At the r2SCAN level, RuCrTi2 (P4/mmm, tetragonal) shows a wavelength (dip in reflectance) of 510 nm and a reflectance (dip in reflectance) of 53 %.
According to r2SCAN, AlZn$_{3}$Au$_{2}$ (Cmcm) has a wavelength (dip in reflectance) of 600 nm and a reflectance (dip in reflectance) of 51 %.